Simulation summary

When a C atom (bonded to 2 H and 2 C; one of 2 alike) of intact adsorbed butanal on dehydrated a-SiO2 surface carrying free OH groups (1.4 per nm²) alongside strained, exposed Si atoms (coverage = 0.69/nm2) is calculated with PBEsol ΔSCF on r²SCAN+rVV10 geometries (remark: not checked against measurements; one small patch, and a learned potential made the glass; the surface is metastable, as it has a lower form; at best metastable, as a reacted form is lower), the core-level C 1s binding-energy shift (relative to C bonded to 2 H and 2 C in gaseous butanal, a mean over 2 such atoms) is 0.80 eV.
When a C atom (bonded to H, 2 C and Co; one of 5 alike) of intact adsorbed CoCp(CO)2 on clean (001)-oriented monoclinic HfO2 surface (coverage = 0.95/nm2) is calculated with HSE06 ΔSCF on r²SCAN+rVV10 geometries (remark: not checked against measurements; the surface is metastable, as it has a lower form; a bond of the surface opens; less sure, as electrons probably drifted into a level that the hole pulls down), the core-level C 1s binding-energy shift (relative to C bonded to H, 2 C and Co in gaseous CoCp(CO)2) is -0.86 eV.